Computed values

## CsMg4PAs2 (P4/mmm), at 4.5 GPa
vdW-DF-cx results
remark: without LO-TO splitting
highest Γ-point phonon frequency: 353 cm⁻¹

## BIn3N4 (P-43m)
r2SCAN results
remark: doubtful: the gap is so narrow that the bands may be crossed or inverted
calculated energy band gap: 0.0 eV

## ISSc (R-3m)
r2SCAN+D3(BJ) results
V/N: 27 A^3/atom

## C4SiTiV2 (P3m1)
r2SCAN results
density of states within about 0.2 eV of the Fermi energy: 0.463 states/eV per atom

## ordered Ba0.25Ca0.75S (P4/mmm)
r2SCAN results
V/N: 26 A^3/atom

## GaBP2 (P3m1)
PBEsol on HSE06 bands+SOC results
spherically averaged electron mobility μn (300 K): 489.7 cm²/Vs
electron mobility perpendicular to the c axis at room temperature: 486.3 cm²/Vs
c-axis electron mobility at room temperature: 496.4 cm²/Vs
average in-plane electron mobility at room temperature (strain plane): 491.4 cm²/Vs
300 K electron mobility, perpendicular to the plane of strain: 486.3 cm²/Vs
isotropically averaged hole mobility (T = 300 K): 674.2 cm²/Vs

## As2Ba3N8O6P4 (P-1), uniaxially strained by +2.4% along [001], zero transverse strain
r2SCAN results
static dielectric constant κ: 12

## BaMgPd2In2 (P-3m1)
HSE06 results
density of states within about 0.2 eV of the Fermi energy: 0.453 states/eV per atom

## Bi2In2S (R-3m)
HSE06 results
formation energy: 0.1 eV per atom

## O1-NiO2 (P-3m1), -0.75% uniaxial strain along [1-100]
PBEsol+DMFT results
largest long-lived d-shell local moment in the paramagnetic state: 0.050 μB
largest instantaneous d-shell magnetic moment: 1.197 μB

## ordered Ta0.5Nb0.5Pt4 (P4/m)
PBEsol results
polycrystalline longitudinal elastic wave velocity vl: 4.622 km/s
S-wave velocity of the polycrystalline material: 2.311 km/s
Debye characteristic temperature from elastic data: 310.6 K

## CaMgSe2 (Cmcm)
PBEsol results
remark: doubtful
hole conductivity effective mass (directional harmonic mean): 0.370 m₀

## Y2ScRh3Ni3In3 (Imm2), -0.5% biaxial strain in the (010) plane
PET-OMAD-S (machine-learned potential) results
remark: without LO-TO splitting
highest Γ-point phonon frequency: 235 cm⁻¹

## Au2CdI4 (P-42m), on the lattice of Ag2CdI4
PBEsol results
lowest optical phonon frequency at Γ (imaginary shown as negative): 10.95 cm⁻¹

## CuHfPdSi2 (I-4m2)
TM results
V/N: 15 A^3/atom

## LaNiSb (P63/mmc)
r2SCAN+rVV10 results
density of states within about 0.2 eV of the Fermi energy: 0.422 states/eV per atom

## GePt3Si4 (R3)
PBEsol results
V/N: 17 A^3/atom

## GeS2O8 (C2/m)
PBEsol+D3(BJ) results
electron effective mass m*: 0.88 m₀

## ordered AlP0.75As0.25 (Amm2), under biaxial strain of -4.5% in the (010) plane, other dimensions fixed
r2SCAN results
strain-induced change in total energy: 61.61 meV per atom
half-trace of the in-plane stress tensor (compression negative): -11.30 GPa

## CuIn2 (I4/mcm), fixed AuIn2 cell
r2SCAN results
density of states within about 0.2 eV of the Fermi energy: 0.388 states/eV per atom

## CsH2As (Amm2)
r2SCAN results
static dielectric constant κ: 9

## IrMn3 (Pm-3m)
optB86b-vdW results
calculated energy band gap: 0.0 eV
expt.: IrMn3 (L12 (AuCu3 type), Pm-3m): band gap 0 eV (metallic, no gap)

## ordered Zn0.25Hg0.75Te (Amm2)
AM05 results
calculated energy band gap: 0.0 eV

## Li2Lu2STe3 (C2)
MACE-MPA-0 (machine-learned potential) results
V/N: 33 A^3/atom